Computed values

Within r²SCAN, YLa [P-6m2] is found to have a density of 5.32 g/cm³.
CuCsTe [P63/mmc] was studied in r²SCAN+rVV10, where its density equals 5.47 g/cm³, its energy above competing phases equals 44 meV/atom and its cohesive energy equals 3.16 eV/atom.
Within r²SCAN+rVV10, AuI [Cmme] is found to have a density of 8.36 g/cm³, an energy above competing phases of 6 meV/atom and a cohesive energy of 2.66 eV/atom. As measured, AuI (P42/ncm) has a cohesive energy of 501 kJ/mol (heats of formation). As measured, AuI (tetragonal, P42/ncm) has a density of 8.25 g/cm³.
ZnKAs [P-6m2] was studied in r²SCAN, where its density equals 3.77 g/cm³, its energy above competing phases equals 9 meV/atom and its cohesive energy equals 2.33 eV/atom.
Within r²SCAN, Cu5Y6Ca3Si5 [Amm2] is found to have a density of 4.41 g/cm³, an energy above competing phases of 53 meV/atom, a cohesive energy of 4.42 eV/atom and a states at Fermi level of 0.50 per eV per atom.
Within r²SCAN+rVV10, CdGaSbTe [R3m] is found to have a density of 5.72 g/cm³, an energy above competing phases of 42 meV/atom and a cohesive energy of 2.73 eV/atom.
Pt2CaO6 [P-31m] was studied in r²SCAN, where its density equals 7.52 g/cm³, its cohesive energy equals 4.53 eV/atom and its states at Fermi level equals 0.631 per eV per atom.
Within r²SCAN, PdLiSb [F-43m] is found to have a density of 6.72 g/cm³, an energy above competing phases of 46 meV/atom, a cohesive energy of 3.31 eV/atom and a states at Fermi level of 0.46 per eV per atom.
Tl5TmNa2 [P4/mmm] was studied in r²SCAN, where its density equals 9.34 g/cm³, its energy above competing phases equals 44 meV/atom and its states at Fermi level equals 0.44 per eV per atom.
Within r²SCAN, Mg3P2 [P-3m1] is found to have a density of 2.30 g/cm³, an energy above competing phases of 38 meV/atom and a cohesive energy of 3.17 eV/atom. Experiment gives Mg3P2 (Ia-3) a density of 2.055 g/cm³.
Within HSE, SrCaPt [Pnma] is found to have a density of 6.19 g/cm³ and an energy above competing phases of -4 meV/atom.
Within r²SCAN, IrTcZr2 [Fm-3m] is found to have a density of 11.14 g/cm³, an energy above competing phases of -65 meV/atom, a cohesive energy of 6.99 eV/atom and a states at Fermi level of 0.22 per eV per atom.